Computed values

Formula & Symmetry & Functional & Density of states N(E) averaged over approximately E$_{F}$ ± 0.2 eV [states/eV per atom] \\
\hline
tetragonal LaAgCuGe$_{2}$ & I$\bar{4}$m2 & r²SCAN & 0.258 \\